With r²SCAN+rVV10, we obtain for Cl at an interstitial site in 2H-MoSe2 a Bader charge of the Cl atom in charge state +1 of -0.27 e and a Bader charge of the Cl atom in charge state -1 of -0.55 e.

With r²SCAN+rVV10, we obtain for Cl at an interstitial site in cubic ordered In0.75Al0.25As (P-43m, No. 215) (ordered alloy) a Bader charge of the Cl atom in charge state +1 of -0.72 e and a Bader charge of the Cl atom in charge state -1 of -0.86 e.

Calculations on Cl on O's site in rutile TiO2 (P42/mnm) with DFT-r2SCAN yield a Bader charge of the Cl atom in charge state +1 of -0.59 e.

With DFT-r2SCAN, we obtain for Cl replacing As in cubic BAs a Bader charge of the Cl atom in charge state +2 of -0.51 e and a Bader charge of the Cl atom in charge state +1 of -0.61 e.

Calculations on interstitial Cl in MgO (Fm-3m) with DFT-r2SCAN (remark: the guest may have taken a host atom's site; this charge state isn't settled) yield a Bader charge of the Cl atom in charge state +2 of -0.94 e.

With DFT-r2SCAN, we obtain for Cl on O's site in HfSiO4 (I41/amd) a Bader charge of the Cl atom in charge state +1 of -0.75 e and a Bader charge of the Cl atom in charge state -1 of -0.65 e.